| Crystal | System | Theory | Remark | Result |
|---|---|---|---|---|
| the reaction Al(acac)(CH3)* → Al(CH3)* + acac* on Mo(111) | acac: acetylacetonate | harmonic transition-state theory on RPBE//rev-vdW-DF2 | - | base-10 logarithm of the forward reaction rate constant in s⁻¹ at 200 °C -0.9; base-10 logarithm of the forward reaction rate constant in s⁻¹ at 300 °C 1.8; base-10 logarithm of the forward reaction rate constant in s⁻¹ at 400 °C 3.7; log10 of the reverse rate constant in s⁻¹ at 300 °C, per site at unit coverages 2.9 |
| reaction N2H4* → 2 NH2* on Rh(111) precovered with 2.5 Me-amd per nm² | 1.57 nm² cell, Me-amd: N,N'-dimethylacetamidinate | harmonic transition-state theory on RPBE//rev-vdW-DF2 | - | base-10 logarithm of the forward reaction rate constant in s⁻¹ at 200 °C 4.9; base-10 logarithm of the forward reaction rate constant in s⁻¹ at 300 °C 6.2; base-10 logarithm of the forward reaction rate constant in s⁻¹ at 400 °C 7.2; log10 of the reverse rate constant in s⁻¹ at 300 °C, per site at unit coverages -5.0 |
| decomposition of surface-bound CH<sub>3</sub>CH<sub>2</sub>I to surface-bound C<sub>2</sub>H<sub>5</sub> and I on Ru(0001) with 5.9 coadsorbed CH<sub>3</sub> per nm² | A = 1.02 nm² | harmonic transition-state theory on rev-vdW-DF2 | this method missed its lab check on clean surfaces' barriers | base-10 logarithm of the forward reaction rate constant in s⁻¹ at 200 °C 12.5; base-10 logarithm of the forward reaction rate constant in s⁻¹ at 300 °C 12.8; base-10 logarithm of the forward reaction rate constant in s⁻¹ at 400 °C 12.9; log10 of the reverse rate constant in s⁻¹ at 300 °C, per site at unit coverages -0.4 |
| the reaction CH3CH2I* → C2H5* + I* on Ir(111) precovered with 2.9 PF3 per nm² | 1.03 nm² cell | harmonic transition-state theory on optB88-vdW//rev-vdW-DF2 | the same calculation in rev-vdW-DF2 missed its lab check on clean surfaces' barriers | base-10 logarithm of the forward reaction rate constant in s⁻¹ at 200 °C 5.4; base-10 logarithm of the forward reaction rate constant in s⁻¹ at 300 °C 6.7; base-10 logarithm of the forward reaction rate constant in s⁻¹ at 400 °C 7.6; log10 of the reverse rate constant in s⁻¹ at 300 °C, per site at unit coverages -2.9 |
| the reaction CHNH2* → CHNH* + H* on Al/Cu-terminated η2-CuAl(001) (axes b < c < a) | - | harmonic transition-state theory on rev-vdW-DF2 | this method missed its lab check on barriers | base-10 logarithm of the forward reaction rate constant in s⁻¹ at 200 °C 4.7; base-10 logarithm of the forward reaction rate constant in s⁻¹ at 300 °C 6.2; base-10 logarithm of the forward reaction rate constant in s⁻¹ at 400 °C 7.3; log10 of the reverse rate constant in s⁻¹ at 300 °C, per site at unit coverages 3.0 |
| dissociation step H<sub>2</sub>(ad) → 2 H(ad) on tetragonal WSi<sub>2</sub>(112) with Si termination and 9.6 × 10¹⁴ preadsorbed H atoms per cm² | A = 1.24 nm² | harmonic transition-state theory on r2SCAN+rVV10//rev-vdW-DF2 | the same calculation in rev-vdW-DF2 missed its lab check on clean surfaces' barriers | base-10 logarithm of the forward reaction rate constant in s⁻¹ at 200 °C -5.1; base-10 logarithm of the forward reaction rate constant in s⁻¹ at 300 °C -2.7; base-10 logarithm of the forward reaction rate constant in s⁻¹ at 400 °C -0.9; log₁₀ of the reaction probability per gas-surface collision at 300 °C, without blocking by the layer -13.7 |
| reaction Hf(MeCp)2(CH3)* → Hf(MeCp)(CH3)* + (MeCp)* on Hf/N-terminated HfN(100) | - | harmonic transition-state theory on rev-vdW-DF2 | this method missed its lab check on barriers; DFT didn't follow the whole path | base-10 logarithm of the forward reaction rate constant in s⁻¹ at 200 °C 5.1; base-10 logarithm of the forward reaction rate constant in s⁻¹ at 300 °C 6.7; base-10 logarithm of the forward reaction rate constant in s⁻¹ at 400 °C 7.7; log10 of the reverse rate constant in s⁻¹ at 300 °C, per site at unit coverages -1.5 |
| bond scission in adsorbed SiCl<sub>2</sub>I yielding SiClI* + Cl* on the Ni/Si termination of NiSi(010) (Miller indices for b < a < c) | - | harmonic transition-state theory on RPBE//rev-vdW-DF2 | - | base-10 logarithm of the forward reaction rate constant in s⁻¹ at 200 °C 9.7; base-10 logarithm of the forward reaction rate constant in s⁻¹ at 300 °C 10.3; base-10 logarithm of the forward reaction rate constant in s⁻¹ at 400 °C 10.6; log10 of the reverse rate constant in s⁻¹ at 300 °C, per site at unit coverages 3.6 |
| SiH<sub>4</sub>* dissociation to SiH<sub>3</sub>* + H* on the Si-terminated (011) surface of MnP-type RhSi, axes ordered b < a < c, with a precoverage of 15.2 Si per nm² | A = 1.58 nm² | harmonic transition-state theory on rev-vdW-DF2 | this method missed its lab check on clean surfaces' barriers | base-10 logarithm of the forward reaction rate constant in s⁻¹ at 200 °C 4.1; base-10 logarithm of the forward reaction rate constant in s⁻¹ at 300 °C 5.3; base-10 logarithm of the forward reaction rate constant in s⁻¹ at 400 °C 6.1; log10 of the reverse rate constant in s⁻¹ at 300 °C, per site at unit coverages -1.7; log10 of the reaction probability per gas-surface collision at 300 °C -6.0 |
| reaction Ti(CH3CH(CH3)O)* → Ti* + CH3CH(CH3)O* on Si/Ti-terminated C54-TiSi2(131) (axes a < b < c) | - | harmonic transition-state theory on r2SCAN+rVV10//rev-vdW-DF2 | the same calculation in rev-vdW-DF2 missed its lab check on barriers | base-10 logarithm of the forward reaction rate constant in s⁻¹ at 200 °C 4.9; base-10 logarithm of the forward reaction rate constant in s⁻¹ at 300 °C 6.3; base-10 logarithm of the forward reaction rate constant in s⁻¹ at 400 °C 7.3; log10 of the reverse rate constant in s⁻¹ at 300 °C, per site at unit coverages 12.1 |
| fragmentation of surface-bound SiH<sub>3</sub>CH<sub>3</sub> into CH<sub>3</sub> and SiH<sub>3</sub> adsorbates on Si-terminated TaSi<sub>2</sub>(10-12) after preadsorption of 17.7 × 10¹⁴ Ta atoms/cm² | A = 1.53 nm² | harmonic transition-state theory on rev-vdW-DF2 | this method missed its lab check on clean surfaces' barriers; it may split as it lands; the layer has a lower arrangement that the search missed; the barrier may be too high, as the path starts above the reactants' lowest state | base-10 logarithm of the forward reaction rate constant in s⁻¹ at 200 °C 5.3; base-10 logarithm of the forward reaction rate constant in s⁻¹ at 300 °C 6.6; base-10 logarithm of the forward reaction rate constant in s⁻¹ at 400 °C 7.6 |
| the reaction NH3* → NH2* + H* on Ru/Si-terminated CsCl-type RuSi(110) precovered with 10.3 Si per nm² | 0.97 nm² cell | harmonic transition-state theory on optB88-vdW//rev-vdW-DF2 | the same calculation in rev-vdW-DF2 missed its lab check on clean surfaces' barriers | base-10 logarithm of the forward reaction rate constant in s⁻¹ at 200 °C 8.5; base-10 logarithm of the forward reaction rate constant in s⁻¹ at 300 °C 9.2; base-10 logarithm of the forward reaction rate constant in s⁻¹ at 400 °C 9.8; log10 of the reverse rate constant in s⁻¹ at 300 °C, per site at unit coverages 6.0; log10 of the reaction probability per gas-surface collision at 300 °C -0.5 |
| reaction Ni(tmeda)Cl2* + Al(CH3)2* → Ni(tmeda)Cl* + Al(CH3)2Cl* on Ni(111) | tmeda: tetramethylethylenediamine | harmonic transition-state theory on r2SCAN+rVV10//rev-vdW-DF2 | the same calculation in rev-vdW-DF2 missed its lab check on barriers; the path may rise further; only an estimate, as no saddle converged | base-10 logarithm of the per-site forward rate constant in s⁻¹ at 200 °C and unit coverages 13.0; base-10 logarithm of the per-site forward rate constant in s⁻¹ at 300 °C and unit coverages 13.1; base-10 logarithm of the per-site forward rate constant in s⁻¹ at 400 °C and unit coverages 13.1 |
| dissociation of adsorbed Ni(CH<sub>2</sub>CHCH<sub>2</sub>) into Ni(CH<sub>2</sub>CHCH)* and H* on Al-terminated Ni<sub>2</sub>Al<sub>3</sub>(10-11) | - | harmonic transition-state theory on rev-vdW-DF2 | this method missed its lab check on barriers | base-10 logarithm of the forward reaction rate constant in s⁻¹ at 200 °C 3.4; base-10 logarithm of the forward reaction rate constant in s⁻¹ at 300 °C 5.0; base-10 logarithm of the forward reaction rate constant in s⁻¹ at 400 °C 6.1; log10 of the reverse rate constant in s⁻¹ at 300 °C, per site at unit coverages 4.7 |
| Al(acac)Cl* dissociation to AlCl* and acac* on Al/Ru-terminated RuAl(110) | acac: acetylacetonate | harmonic transition-state theory on r2SCAN+rVV10//rev-vdW-DF2 | the same calculation in rev-vdW-DF2 missed its lab check on barriers; DFT didn't follow the whole path; the slab's lower magnetic state isn't used | base-10 logarithm of the forward reaction rate constant in s⁻¹ at 200 °C 4.6; base-10 logarithm of the forward reaction rate constant in s⁻¹ at 300 °C 6.2; base-10 logarithm of the forward reaction rate constant in s⁻¹ at 400 °C 7.4; log10 of the reverse rate constant in s⁻¹ at 300 °C, per site at unit coverages 12.0 |
| reaction Al(EtCp)Cl* → AlCl* + (EtCp)* on Al-terminated NiAl(100) | - | harmonic transition-state theory on optB88-vdW//rev-vdW-DF2 | the same calculation in rev-vdW-DF2 missed its lab check on barriers; an adsorbate's ring lies on the surface, and has nearly left its metal; the barrier may be far too high, as the path may not begin at the reactant's lowest pose; no saddle, as the path falls straight to the products | base-10 logarithm of the forward reaction rate constant in s⁻¹ at 200 °C 8.0; base-10 logarithm of the forward reaction rate constant in s⁻¹ at 300 °C 9.3; base-10 logarithm of the forward reaction rate constant in s⁻¹ at 400 °C 10.1 |